Calculations on cubic SiC (3C, F-43m) with 6.25% of the silicon atoms replaced by gallium (3.0×10²¹ cm⁻³) (periodic neutral impurities, r2SCAN lattice of the undoped host, spin-orbit coupling neglected) with LAK on r2SCAN geometries (remark: not checked against measurements) yield a dopant-induced energy shift of the lowest-lying state split from the valence-band edge of -0.733 eV, a weight of the lowest split VBM level in the spectral function of 11 %, a doping-induced shift of the second-lowest sublevel of the split valence band edge of 0.213 eV and a spectral weight of the second-lowest VBM-derived level of 86 %.
Calculations on GaN:Mg (P63mc, [Mg] = 2.7×10²¹ cm⁻³, 6.25% of Ga sites) (periodic neutral impurities, r2SCAN lattice of the undoped host, spin-orbit coupling neglected) with HSE06 on r2SCAN geometries (remark: not checked against measurements) yield a shift of the lowest minority-spin VBM-derived level upon doping of -0.180 eV, a spectral weight of the lowest minority-spin level formed by the splitting of the top of the valence band of 24 %, a doping-induced shift of the second-lowest level of the split valence band edge (minority spin) of 0.423 eV and a spectral weight of the next-to-lowest minority-spin level formed by the splitting of the top of the valence band of 72 %.
With LAK on r2SCAN geometries, we obtain for SiGe (F-43m) with In replacing 0.926% of the Si atoms (2.2×10²⁰ cm⁻³) (ordered alloy, neutral dopants in a periodic supercell, undoped r2SCAN lattice parameters, without SOC) (remark: not checked against measurements) a dopant-induced energy shift of the lowest-lying state split from the valence-band edge of -0.384 eV, a weight of the lowest split VBM level in the spectral function of 10 %, a doping-induced shift of the second-lowest sublevel of the split valence band edge of 0.077 eV and a spectral weight of the second-lowest VBM-derived level of 89 %.
Calculations on InGaZnO4 (R3m) with H on 6.25% of the O sites (3.1×10²¹ cm⁻³) (crystal with Ga and Zn in separate layers, periodic array of neutral dopants, site beside 1 Ga and 3 Zn, at the undoped r2SCAN lattice, no spin-orbit coupling) with DFT (r2SCAN) (remark: not checked against measurements) yield a dopant-induced energy shift of the lowest-lying state split from the valence-band edge of -0.300 eV, a weight of the lowest split VBM level in the spectral function of 57 %, a doping-induced shift of the second-lowest sublevel of the split valence band edge of 5.552 eV and a spectral weight of the second-lowest VBM-derived level of 7 %.
With HSE06 on r2SCAN geometries, we obtain for InGaZnO$_4$:Zr (R3m, 25% substitution on the Zn site, [Zr] = 3.1×10²¹ cm⁻³) (host crystal with unmixed Ga and Zn layers at its undoped r2SCAN lattice constants, regularly spaced neutral dopants, without spin-orbit effects) (remark: not checked against measurements; the valence band edge is ill-defined) a dopant-induced energy shift of the lowest-lying state split from the valence-band edge of -2.353 eV, a weight of the lowest split VBM level in the spectral function of 7 %, a doping-induced shift of the second-lowest sublevel of the split valence band edge of -1.086 eV, a spectral weight of the second-lowest VBM-derived level of 30 %, a shift on doping of the third-lowest level into which the valence band edge splits of -0.388 eV and a spectral weight of the third-lowest level into which the valence band edge splits of 20 %.
With DFT (r2SCAN), we obtain for tetragonal SnO$_2$ (P42/mnm) with 4.17% of the Sn atoms replaced by Si (1.1×10²¹ cm⁻³) (periodic neutral impurities, r2SCAN lattice of the undoped host, spin-orbit coupling neglected) (remark: not checked against measurements) a dopant-induced energy shift of the lowest-lying state split from the valence-band edge of -0.285 eV, a weight of the lowest split VBM level in the spectral function of 12 %, a doping-induced shift of the second-lowest sublevel of the split valence band edge of 0.152 eV and a spectral weight of the second-lowest VBM-derived level of 85 %.
With TASK on r2SCAN geometries, we obtain for the 4H polytype of SiC (P6₃mc) with boron substituted for 6.25% of its carbon atoms (3.0×10²¹ dopants per cm³) (ordered array of neutral impurities on quasi-cubic (k) sites, 4 nearest-neighbor Si, pure host's r2SCAN lattice, local symmetry 3m, spin-orbit coupling neglected) (remark: not checked against measurements; another form is close in energy, and other methods may prefer it; its carriers are neither clearly free nor bound; the valence band edge is ill-defined) a shift of the lowest minority-spin VBM-derived level upon doping of -0.231 eV, a spectral weight of the lowest minority-spin level formed by the splitting of the top of the valence band of 52 %, a doping-induced shift of the second-lowest level of the split valence band edge (minority spin) of 0.966 eV and a spectral weight of the next-to-lowest minority-spin level formed by the splitting of the top of the valence band of 42 %.
With HSE06 on r2SCAN geometries, we obtain for the 4H polytype of SiC (P6₃mc) with antimony substituted for 2.78% of its carbon atoms (1.3×10²¹ dopants per cm³) (uncharged dopants in a regular array, each on a hexagonal site next to 4 silicon atoms, r2SCAN lattice as before doping, 3m symmetry at the dopant, SOC ignored) (remark: not checked against measurements; another form is close in energy, and other methods may prefer it; the valence band edge is ill-defined) a dopant-induced energy shift of the lowest-lying state split from the valence-band edge of -0.270 eV, a weight of the lowest split VBM level in the spectral function of 60 %, a doping-induced shift of the second-lowest sublevel of the split valence band edge of 0.687 eV and a spectral weight of the second-lowest VBM-derived level of 33 %.
With HSE06 on r2SCAN geometries, we obtain for cubic SiC (3C, F-43m) with 3.12% of the carbon atoms replaced by gallium (1.5×10²¹ cm⁻³) (periodic neutral impurities, r2SCAN lattice of the undoped host, spin-orbit coupling neglected) (remark: not checked against measurements; the valence band edge is ill-defined) a shift of the lowest majority-spin VBM-derived level upon doping of -0.318 eV, a majority-spin VB edge spectral weight in the lowest split component of 71 %, a doping-induced valence-band-edge shift ΔE$_v$ for the second-lowest split component (majority spin) of 1.076 eV and a spectral weight of the second-lowest-energy component of the split valence band maximum in the majority-spin channel of 26 %.
With LAK on r2SCAN geometries, we obtain for ZnO:Zr (P63mc, [Zr] = 2.6×10²¹ cm⁻³, 6.25% of Zn sites) (periodic neutral impurities, r2SCAN lattice of the undoped host, spin-orbit coupling neglected) (remark: not checked against measurements) a dopant-induced energy shift of the lowest-lying state split from the valence-band edge of -0.620 eV, a weight of the lowest split VBM level in the spectral function of 9 %, a doping-induced shift of the second-lowest sublevel of the split valence band edge of 0.046 eV and a spectral weight of the second-lowest VBM-derived level of 66 %.
Calculations on InGaZnO$_4$:Ge (R3m, 25% substitution on the Zn site, [Ge] = 3.1×10²¹ cm⁻³) (host crystal with unmixed Ga and Zn layers at its undoped r2SCAN lattice constants, regularly spaced neutral dopants, without spin-orbit effects) with LAK on r2SCAN geometries (remark: not checked against measurements; the valence band edge is ill-defined) yield a dopant-induced energy shift of the lowest-lying state split from the valence-band edge of -1.015 eV, a weight of the lowest split VBM level in the spectral function of 25 %, a doping-induced shift of the second-lowest sublevel of the split valence band edge of -0.479 eV and a spectral weight of the second-lowest VBM-derived level of 41 %.
With HSE06 on r2SCAN geometries, we obtain for heavily doped Si (Fd-3m) with Al substituting for 0.781% of the host atoms (3.9×10²⁰ cm⁻³) (periodic neutral impurities, r2SCAN lattice of the undoped host, spin-orbit coupling neglected) (remark: not checked against measurements) a dopant-induced energy shift of the lowest-lying state split from the valence-band edge of -0.477 eV, a weight of the lowest split VBM level in the spectral function of 7 %, a doping-induced shift of the second-lowest sublevel of the split valence band edge of 0.100 eV and a spectral weight of the second-lowest VBM-derived level of 92 %.
With TASK on r2SCAN geometries, we obtain for cubic SiC (3C, F-43m) with 3.7% of the silicon atoms replaced by tin (1.8×10²¹ cm⁻³) (periodic neutral impurities, r2SCAN lattice of the undoped host, spin-orbit coupling neglected) (remark: not checked against measurements) a dopant-induced energy shift of the lowest-lying state split from the valence-band edge of -0.559 eV, a weight of the lowest split VBM level in the spectral function of 9 %, a doping-induced shift of the second-lowest sublevel of the split valence band edge of 0.061 eV and a spectral weight of the second-lowest VBM-derived level of 88 %.
With TASK on r2SCAN geometries, we obtain for ZnO:Sb (P63mc, [Sb] = 2.6×10²¹ cm⁻³, 6.25% of Zn sites) (periodic array of neutral dopants, at the undoped r2SCAN lattice, site symmetry 1, no spin-orbit coupling) (remark: not checked against measurements; another form is close in energy, and other methods may prefer it; its carriers are neither clearly free nor bound) a dopant-induced energy shift of the lowest-lying state split from the valence-band edge of -0.034 eV, a weight of the lowest split VBM level in the spectral function of 35 %, a doping-induced shift of the second-lowest sublevel of the split valence band edge of 0.010 eV and a spectral weight of the second-lowest VBM-derived level of 37 %.
With LAK on r2SCAN geometries, we obtain for Sb-doped β-Ga$_2$O$_3$ (C2/m, 4.17% of Ga sites substituted, 1.6×10²¹ cm⁻³) (neutral dopant in a periodic supercell, site coordinated by 6 O, undoped r2SCAN lattice parameters, C$_s$ site symmetry, without SOC) (remark: not checked against measurements; another form is close in energy, and other methods may prefer it) a dopant-induced energy shift of the lowest-lying state split from the valence-band edge of -0.072 eV, a weight of the lowest split VBM level in the spectral function of 13 %, a doping-induced shift of the second-lowest sublevel of the split valence band edge of -0.017 eV and a spectral weight of the second-lowest VBM-derived level of 79 %.
Calculations on GaN:Si (P63mc, [Si] = 1.2×10²¹ cm⁻³, 2.78% of N sites) (periodic neutral impurities, r2SCAN lattice of the undoped host, spin-orbit coupling neglected) with LAK on r2SCAN geometries (remark: not checked against measurements; the valence band edge is ill-defined) yield a shift of the lowest majority-spin VBM-derived level upon doping of -0.136 eV, a majority-spin VB edge spectral weight in the lowest split component of 73 %, a doping-induced valence-band-edge shift ΔE$_v$ for the second-lowest split component (majority spin) of 0.945 eV and a spectral weight of the second-lowest-energy component of the split valence band maximum in the majority-spin channel of 20 %.
With HSE06 on r2SCAN geometries, we obtain for cubic SiC (3C, F-43m) doped with 7.6×10²⁰ cm⁻³ Ge (1.56% of the C sites) (periodic neutral impurities, r2SCAN lattice of the undoped host, spin-orbit coupling neglected) (remark: not checked against measurements; the valence band edge is ill-defined) a dopant-induced energy shift of the lowest-lying state split from the valence-band edge of -0.169 eV, a weight of the lowest split VBM level in the spectral function of 68 %, a doping-induced shift of the second-lowest sublevel of the split valence band edge of 0.512 eV and a spectral weight of the second-lowest VBM-derived level of 30 %.
With HSE06 on r2SCAN geometries, we obtain for ZnO:Al (P63mc, [Al] = 2.6×10²¹ cm⁻³, 6.25% of Zn sites) (periodic neutral impurities, r2SCAN lattice of the undoped host, spin-orbit coupling neglected) (remark: not checked against measurements) a dopant-induced energy shift of the lowest-lying state split from the valence-band edge of -0.621 eV, a weight of the lowest split VBM level in the spectral function of 9 %, a doping-induced shift of the second-lowest sublevel of the split valence band edge of -0.049 eV and a spectral weight of the second-lowest VBM-derived level of 75 %.
Calculations on ZnO:S (P63mc, [S] = 1.2×10²¹ cm⁻³, 2.78% of O sites) (periodic neutral impurities, r2SCAN lattice of the undoped host, spin-orbit coupling neglected) with HSE06 on r2SCAN geometries (remark: not checked against measurements) yield a dopant-induced energy shift of the lowest-lying state split from the valence-band edge of -0.173 eV, a weight of the lowest split VBM level in the spectral function of 34 %, a doping-induced shift of the second-lowest sublevel of the split valence band edge of 0.190 eV and a spectral weight of the second-lowest VBM-derived level of 60 %.
With LAK on r2SCAN geometries, we obtain for GaN (P63mc) with Zn on 2.78% of the Ga sites (1.2×10²¹ cm⁻³) (periodic array of neutral dopants, at the undoped r2SCAN lattice, no spin-orbit coupling) (remark: not checked against measurements) a dopant-induced energy shift of the lowest-lying state split from the valence-band edge of -0.295 eV, a weight of the lowest split VBM level in the spectral function of 18 %, a doping-induced shift of the second-lowest sublevel of the split valence band edge of 0.158 eV and a spectral weight of the second-lowest VBM-derived level of 80 %.
Calculations on GaN (P63mc) with Si on 6.25% of the N sites (2.7×10²¹ cm⁻³) (periodic array of neutral dopants, at the undoped r2SCAN lattice, no spin-orbit coupling) with LAK on r2SCAN geometries (remark: not checked against measurements; the valence band edge is ill-defined) yield a shift of the lowest majority-spin VBM-derived level upon doping of -0.151 eV, a majority-spin VB edge spectral weight in the lowest split component of 64 %, a doping-induced valence-band-edge shift ΔE$_v$ for the second-lowest split component (majority spin) of 1.741 eV and a spectral weight of the second-lowest-energy component of the split valence band maximum in the majority-spin channel of 21 %.
Calculations on 4H-SiC (P63mc) with Bi on 6.25% of the C sites (3.0×10²¹ cm⁻³) (periodic array of neutral dopants, site beside 4 Si (hexagonal), at the undoped r2SCAN lattice, site symmetry 3m, no spin-orbit coupling) with DFT (r2SCAN) (remark: not checked against measurements; another form is close in energy, and other methods may prefer it; the valence band edge is ill-defined) yield a shift of the lowest majority-spin VBM-derived level upon doping of -0.390 eV, a majority-spin VB edge spectral weight in the lowest split component of 67 %, a doping-induced valence-band-edge shift ΔE$_v$ for the second-lowest split component (majority spin) of 2.197 eV and a spectral weight of the second-lowest-energy component of the split valence band maximum in the majority-spin channel of 18 %.
Calculations on SnO$_2$ (space group P42/mnm) with 2.08% of the Sn atoms replaced by Si (5.7×10²⁰ cm⁻³) (periodic neutral impurities, r2SCAN lattice of the undoped host, spin-orbit coupling neglected) with LAK on r2SCAN geometries (remark: not checked against measurements) yield a dopant-induced energy shift of the lowest-lying state split from the valence-band edge of -0.148 eV, a weight of the lowest split VBM level in the spectral function of 20 %, a doping-induced shift of the second-lowest sublevel of the split valence band edge of 0.099 eV and a spectral weight of the second-lowest VBM-derived level of 78 %.
Calculations on Tl-doped SiGe (F-43m, 6.25% of Ge sites substituted, 1.5×10²¹ cm⁻³) (ordered alloy, neutral dopants in a periodic supercell, undoped r2SCAN lattice parameters, without SOC) with LAK on r2SCAN geometries (remark: not checked against measurements) yield a dopant-induced energy shift of the lowest-lying state split from the valence-band edge of -0.899 eV, a weight of the lowest split VBM level in the spectral function of 14 %, a doping-induced shift of the second-lowest sublevel of the split valence band edge of 0.334 eV and a spectral weight of the second-lowest VBM-derived level of 83 %.